Computed values

MgHg$_2$Te$_3$(100) slab (Cmc2$_1$, No. 36), 20.6 Å thin film / TM / calculated direct gap E$_g$,dir 1.012 eV
LiMgH$_3$(11$\bar{2}$0) slab (R$\bar{3}$, No. 148), 5.0 Å thin film / LAK / CBM depth below vacuum 1.83 eV